{"compound": "HfVGe", "space_group": "P4/nmm", "system": "(001) surface, 7.2 Å film", "method": "hybrid DFT (HSE06)", "density of states within about 0.2 eV of the Fermi level [states/eV per atom]": 1.149}
{"compound": "LaMnNP", "space_group": "P4/nmm", "system": "neutral P vacancy, 32-atom cell", "method": "PBEsol+DMFT", "largest lasting moment of a d shell in the paramagnet [μB]": 2.051, "largest instantaneous moment of a d shell [μB]": 2.633}
{"compound": "NbW2Mo4 intermetallic", "space_group": "Fmmm", "method": "PBEsol+DMFT", "largest lasting moment of a d shell in the paramagnet [μB]": 0.069, "largest instantaneous moment of a d shell [μB]": 1.754, "mass enhancement of the quasiparticles": 1.073}
{"compound": "Mg3Ir2PdIn3 intermetallic", "space_group": "P-62m", "system": "(10-10)-oriented surface, thickness t = 6.6 Å", "method": "DFT (r2SCAN)", "mean distance to the nearest neighbour [Å]": 2.680, "distance between the film's outermost nuclei [Å]": 5.246, "shortest distance between two atoms [Å]": 2.652}
{"compound": "Y2BiSbO8", "space_group": "Cmmm", "system": "(010) surface, 7.2 Å film", "method": "hybrid DFT (HSE06)", "calculated band gap [eV]": 2.41}
{"compound": "C3NbSi2", "space_group": "Cm", "system": "N_C (next to 2 Nb and 2 Si), 1 out of 15", "method": "DFT-LDA", "remark": "doubtful: it includes the strain energy of another functional's geometry", "substitution energy [eV]": -2.56}
{"compound": "ordered YAgTe0.5S1.5", "space_group": "Cm", "method": "hybrid DFT (HSE06)", "calculated band gap [eV]": 1.58}
{"compound": "hafnium iridium boride (Hf3Ir5B2)", "space_group": "P4/mbm", "system": "Fe_Ir (4-fold site), 1 out of 20", "method": "DFT (r2SCAN)", "remark": "doubtful", "substitution energy [eV]": 0.65}
{"compound": "Mg4La5Ag intermetallic", "space_group": "P4/mmm", "system": "Mg_Ag[0], 40-atom supercell, elemental reference states", "method": "vdW-DF2", "remark": "doubtful: it includes the strain energy of another functional's geometry", "formation energy [eV]": 0.67}
{"compound": "FNa3Te", "space_group": "Pm-3m", "system": "S_Te, 1 out of 8", "method": "DFT (r2SCAN)", "onset of strong absorption (10 per μm) [eV]": 4.071, "reflectance at 589 nm [%]": 12.04, "refractive index at 589 nm": 2.063, "extinction coefficient at 589 nm": 0.000}
{"compound": "AgCNO", "space_group": "R-3", "system": "V_C[0], 24-atom supercell, elemental reference states", "method": "vdW-DF-cx", "formation energy [eV]": 0.25}
{"compound": "Ag2TlInS4", "space_group": "I-4", "method": "DFT (r2SCAN)", "density [g/cm³]": 5.478, "mean distance to the nearest neighbour [Å]": 2.511, "lattice constant a [Å]": 5.909, "lattice constant c [Å]": 11.51, "mean distance from In to its 4 nearest neighbours [Å]": 2.484, "mean distance from Tl to its 4 nearest neighbours [Å]": 2.564}
{"compound": "W2IrRh intermetallic", "space_group": "P4/mmm", "system": "(110)-oriented surface, thickness t = 5.8 Å", "method": "hybrid DFT (HSE06)", "work function [eV]": 4.60}
{"compound": "TiNb2", "space_group": "I4/mmm", "system": "neutral Ti vacancy, 27-atom cell", "method": "DFT (r2SCAN)", "remark": "doubtful: the result may have an error that comes from the set-up or the analysis", "mean outward shift of the defect site's first shell of neighbours [Å]": -0.070}
{"compound": "L10 RhV", "method": "vdW-DF", "density of states within about 0.2 eV of the Fermi level [states/eV per atom]": 1.093, "mean Fermi velocity [10⁵ m/s]": 4.425}
{"compound": "ordered Ta0.5Nb0.5NiAl2", "space_group": "Cm", "system": "Sn_Ta, 1 out of 4", "method": "DFT (r2SCAN)", "lattice constant a [Å]": 8.935, "lattice constant b [Å]": 3.766, "lattice constant c [Å]": 7.805, "mean distance from the doped site to its 12 nearest neighbours [Å]": 2.764, "change in volume per atom [%]": 1.401}
{"compound": "GeLaORh(100)", "space_group": "P4/nmm", "system": "thickness t = 4.1 Å", "method": "GAM", "remark": "doubtful", "work function [eV]": 3.94}
{"compound": "MgCo5Ga4 intermetallic", "space_group": "P4/mmm", "system": "(110)-oriented surface, thickness t = 4.1 Å", "method": "hybrid DFT (HSE06)", "remark": "doubtful", "work function [eV]": 4.23}
{"compound": "AlBN2", "space_group": "P3m1", "method": "DFT-LDA", "volume [Å³/atom]": 8.0}
{"compound": "ordered In0.75Ga0.25P", "space_group": "I2_12_12_1", "system": "P_In[0] (site 2 of 3), 32-atom host supercell", "method": "DFT (r2SCAN)", "remark": "doubtful", "net spin moment of the cell [μB]": 0.221, "largest spin moment on one atom [μB]": 0.027}
{"compound": "strontium chromium arsenide (SrCr2As2)", "space_group": "I4/mmm", "system": "Cr_As[0], 25-atom supercell, elemental reference states", "method": "DFT (PBEsol)", "remark": "not the ground state; doubtful", "formation energy [eV]": 2.74}
{"compound": "Cr2GaC MAX phase", "space_group": "P63/mmc", "system": "Ni substituting for Ga, 1 in 8", "method": "hybrid DFT (HSE06)", "remark": "doubtful: it includes the strain energy of another functional's geometry", "substitution energy [eV]": 0.85}
{"compound": "gallium aluminum antimonide (Ga4Al3Sb7)", "space_group": "R3", "method": "BLYP", "calculated widest gap near the Fermi level [eV]": 0.505, "calculated gap between filled and empty levels [eV]": 0.505}
{"compound": "Mg3La3AuIn2 intermetallic", "space_group": "P-62m", "method": "PET-OMat-S (machine-learned potential)", "elastic constant C44 [GPa]": 32.79, "Poisson's ratio (Hill average)": 0.315, "longitudinal speed of sound in a polycrystal [km/s]": 3.514, "transverse speed of sound in a polycrystal [km/s]": 1.828, "elastic Debye temperature [K]": 201.2}